{"formula": "adsorbate-free Mo(110)", "case": "Ru atom (bonded to 7 C, and to Mo of the surface) of intact adsorbed tricarbonyl(1,3-cyclohexadiene)ruthenium, areal coverage of 0.89 per square nanometer", "xc": "RPBE ΔSCF on r²SCAN+rVV10 geometries", "remark": "its lab check passed, but had no case like this; its calibration, in a metal, may not carry over; less sure for a transition metal in a compound", "BE(Ru 3d5/2) relative to the Fermi edge with single-line experimental calibration [eV]": 280.66}
{"formula": "an O vacancy in amorphous InGaZnO4", "case": "mean over 5 sites with 1 In + 3 Zn around the O site", "xc": "HSE06", "remark": "a learned potential made the glass; probably too shallow; leaves out levels buried in the valence band; some of its traps are shallow in r2SCAN, and may ionise in a larger cell", "E_KS − E_CBM for the filled defect level, q = 0 [eV]": -1.05}
{"formula": "Cu substituting for Al at the Σ5 (310)[001] symmetric tilt grain boundary in CsCl-type IrAl", "case": "one solute atom per 0.85 nm²", "xc": "PBEsol", "remark": "not checked against measurements", "solute binding energy at the most stable site relative to a substitutional site in bulk IrAl, negative if bound [eV]": -0.08}
{"formula": "aqueous conversion of [B(H3SiO4)(OH)3]⁻ (tetrahedral, singlet, ligand bound by 1 O, protonated at O ×3) to [BO(H3SiO4)(OH)]⁻ (trigonal planar, singlet, ligand bound by 1 O, protonated at O ×3)", "case": "balanced by liquid water; ligand, in any protonation state: silicate", "xc": "r²SCAN-D4/SMD//B3LYP-D4 with no outer waters", "remark": "not checked against measurements", "standard-state Gibbs free energy change (25 °C) [kJ mol⁻¹]": 9.7}
{"formula": "amorphous Co20Al80", "case": "melt-quenched, atoms at rest", "xc": "LDA + Kubo-Greenwood on PBEsol geometries", "remark": "the same calculation in r2SCAN missed its lab check on glasses; a learned potential made the glass", "residual electrical resistivity [uOhm cm]": 127}
{"formula": "tetragonal (P42/nmc) ZrO2 with Co on 9.38% of the cation sites and compensating vacancies on 4.69% of the O sites", "case": "stress-free, one quasi-random Zr29Co3O61 cell", "xc": "PBEsol", "remark": "not checked against measurements", "calculated E_g (counting any defect levels) [eV]": 0.2}
{"formula": "polar orthorhombic (Pca21) HfO2 with Ce on 3.12% of the cation sites", "case": "cell relaxed to zero stress, single Hf31CeO64 SQS, all units switched together through Pbcm, oxygen penetrating the cation planes", "xc": "r²SCAN", "remark": "not checked against measurements", "polarisation switching barrier [meV per formula unit]": 179.7, "reaction energy of polarization switching, E_final − E_initial, without dopant rearrangement [meV per formula unit]": -0.1, "P_s = ΔP/2 along the c axis [μC/cm²]": 69.9}
{"formula": "Σ77 (8-23)[11-2] symmetric tilt grain boundary in fcc Ir", "xc": "PBEsol", "remark": "not checked against measurements", "separation energy [J m-2]": 4.97}
{"formula": "Si", "case": "H interstitial defect paired with an O interstitial defect, charge 0, spin 1/2, about Cs symmetry, nucleus: Si with 1 H at 1.72 Å and 3 Si at 2.32 Å, with the most spin", "xc": "HSE06", "remark": "this charge is never the stable one; probably depends on the cell's size", "net spin within the atom's Voronoi cell [electrons]": 0.200, "atomic s spin population ρ_s (PAW sphere) [electrons]": 0.010, "p-orbital spin population in the atom's PAW sphere [electrons]": 0.081}
{"formula": "α-cristobalite SiO2(101) surface with 4.9 single silanol groups per nm²", "case": "C atom (in C6H17N2OZr; bonded to 2 H, N and C; one of 2 alike) of the adsorbed product of the step O-Zr(NEtMe)3* + H2O → O-Zr(NEtMe)2(OH)* + HNEtMe (earlier: Zr(NEtMe)4 binds at O-H and loses NEtMe as HNEtMe), areal coverage of 0.61 per square nanometer", "xc": "HSE06 ΔSCF on r²SCAN+rVV10 geometries", "remark": "not checked against measurements; the product may have lower forms", "core-level C 1s binding-energy shift (relative to C bonded to 2 H, N and C in gaseous Zr(NEtMe)4) [eV]": -0.16}
{"formula": "Sn on Ga's site with added H near the interface of amorphous HfO2 on amorphous InGa3Zn2O8", "case": "1.4 Å into the amorphous InGa3Zn2O8 from interface 1", "xc": "HISS", "remark": "one site in one model; includes a wider rearrangement of the stack; the passivant doesn't stay bonded at the defect; not checked against measurements", "dissociation energy for release of a free H atom, defect charge q = +1 in both initial and final states [eV]": 1.59, "binding energy E_b referenced to an isolated H atom, positive for a bound state, for the Fermi level at the valence band maximum of amorphous InGa3Zn2O8 [eV]": 6.84, "detachment energy of hydrogen as a free atom when the Fermi level lies at midgap of amorphous InGa3Zn2O8 [eV]": 4.93, "binding energy of H relative to a free H atom (positive if bound), Fermi level at the CBM of amorphous InGa3Zn2O8 [eV]": 3.03}
{"formula": "Ti(SH)(g) + e⁻ → Ti(g) + SH⁻(g)", "xc": "B2GP-PLYP-D3(BJ)//ωB97X-D3(BJ)", "remark": "not checked against measurements; a ground state's spin is unsure", "0 K thermochemical threshold energy [eV]": 0.86}
{"formula": "reaction SnF(OH)(g) + e⁻ → SnF(g) + OH⁻(g)", "xc": "CCSD(T)//ωB97X-D3(BJ)", "remark": "not checked against measurements", "0 K thermochemical threshold energy [eV]": 2.39}
{"formula": "V_O near the a-Al2O3/a-In3GaZn2O8 interface", "case": "0.4 Å into the amorphous Al2O3 from interface 1, total charge +1, reaction: H in the O vacancy → the vacancy + H on a nearby anion", "xc": "r²SCAN", "remark": "one path at one site in one model; not checked against measurements", "forward activation energy [eV]": 2.08, "reverse barrier [eV]": 0.90, "energy change of the reaction (products minus reactants) [eV]": 1.18}
{"formula": "ferroelectric orthorhombic ZrO2", "case": "Sr-for-Zr substitution, chemical potentials referenced to the elemental phases", "xc": "r²SCAN with HSE06 band edges", "remark": "not checked against measurements", "E_form (E_F at midgap) [eV]": 4.15, "most stable charge state with the Fermi level at midgap [e]": -2}
{"formula": "cubic Au", "sg": "Fm-3m", "case": "Y substituting for Au at an intrinsic stacking fault (ISF) on (111)", "xc": "r²SCAN (VASP)", "Q_Bader(Y), site nearest the fault plane [e]": 1.8, "d_min(Y–Au) at the site closest to the fault plane [Å]": 2.955, "distance of the Y atom from its nominal position when occupying the site nearest the fault plane [Å]": 0.02, "Q_Bader(Y), far from the fault [e]": 1.8, "distance from Y to its nearest Au neighbor in the bulk-like region far from the fault [Å]": 2.950, "off-center displacement of Y far from the fault [Å]": 0.00}
{"formula": "the aqueous cleavage of the Si-Si bond of SiH(OH)-Si on an edge of a ten-atom cage cut from silicon and capped with H, as on a (100) face (a cluster model of silicon) by OH⁻", "case": "3 further explicit waters, etchant at 1 mol/L, associative path", "xc": "LC-ωPBE-D3(BJ)/SMD//B3LYP-D4", "remark": "this method missed its lab check", "complexation free energy at 25 °C (reactant complex minus separated reactants) [kJ mol⁻¹]": -15.9, "Gibbs free energy of the first transition state (Si-O bond formation and H transfer) relative to the separated reactants at 25 °C [kJ mol⁻¹]": 43.9, "free energy of intermediate 1 (adduct) at 25 °C with respect to the separated reactants [kJ mol⁻¹]": 15.9, "free energy of the second transition state (Si–Si bond breaking) with respect to the isolated reactants at 25 °C [kJ mol⁻¹]": 32.8, "ΔG of the second intermediate vs. separated reactants (bond broken, new group bound to the center, 25 °C) [kJ mol⁻¹]": 3.7, "TS3 free energy referenced to the free reactants (H transfer, 25 °C) [kJ mol⁻¹]": 12.6}
{"formula": "free pair of neutral bromine and yttrium atoms", "case": "lowest-energy electronic solution found, vs. two non-interacting atoms", "xc": "scalar-relativistic r²SCAN", "remark": "not checked against measurements", "two-body interaction energy at 2.2 Å separation [eV]": -3.537}
{"formula": "an interstitial O2 molecule in amorphous Ga-Zn oxide (Ga:Zn = 2:1)", "case": "at a site beside a void where it rests at charge 0 as a triplet O2 molecule, with O bonded to Zn at 2.34 Å, and O bonded to no metal", "xc": "r²SCAN", "remark": "a learned potential made the glass; not checked against measurements, and a related check on crystals missed; one site in one model", "(−2/−1) double acceptor level below the conduction band [eV]": 0.51}
{"formula": "O vacancy near the interface of Hf0.5Zr0.5O2/SiO2 on Si(001)", "case": "4.6 Å into the amorphous Hf0.5Zr0.5O2 from interface 2, the first interface of SiO2 with Hf0.5Zr0.5O2, total charge +1, reaction: H in the O vacancy → the vacancy + H on a nearby anion", "xc": "r²SCAN + transition-state theory with a kT/h prefactor", "remark": "one path at one site in one model; an end point may not be fully relaxed; the end differs between HSE06 and r2SCAN; not checked against measurements", "log10(k_reverse [s⁻¹]) at 125 °C, incl. ZPE": 11.0, "log10(k_reverse [s⁻¹]) at 400 °C, incl. ZPE": 12.0}
{"formula": "adsorbate-free W(110)", "case": "N atom (in C8H22MoN4; bonded to 2 C and Mo, and to W of the surface; N-C 1.44 to 1.46 Å, N-Mo 2.29 Å, N-surface W 2.14 Å; one of 2 alike) of reacted Mo(NMe2)4 (split into C8H22MoN4 (on W) and 2 × H (on W)), areal coverage of 0.88 per square nanometer", "xc": "RPBE ΔSCF on r²SCAN+rVV10 geometries", "remark": "its lab check passed, but had no case like this; other products may be lower", "BE(N 1s) relative to the Fermi edge with single-line experimental calibration [eV]": 398.02}
{"formula": "W on Ga's site with added F near the interface of amorphous Al2O3 on amorphous InGaZnO4", "case": "0.5 Å into the amorphous InGaZnO4 from interface 1", "xc": "HSE06", "remark": "one site in one model; this method missed its lab check", "isotropic W-183 hyperfine coupling constant of the atom with the largest spin density, charge state +1 [MHz]": 29.7}
{"formula": "P21/c HfO2 with 3.12% of the cations replaced by Be, charge-balanced by O vacancies at 1.56% site concentration", "case": "lattice-matched to the polar phase's (111) plane under 0% biaxial strain, own minimum-energy orientation, cation disorder from a single Hf31BeO63 SQS", "xc": "PBEsol", "remark": "not checked against measurements; the monoclinic phase is strongly distorted", "shortest pseudocubic lattice parameter [Å]": 5.054, "middle pseudocubic lattice parameter [Å]": 5.149, "max(a_pc, b_pc, c_pc) [Å]": 5.378}
{"formula": "the gas-phase dissociation WCl5(PMe3)⁺ → WCl5⁺ + PMe3", "xc": "ωB97M-V//ωB97X-D3(BJ)", "remark": "not checked against measurements; far from the other functionals", "D(0 K) [eV]": 2.38}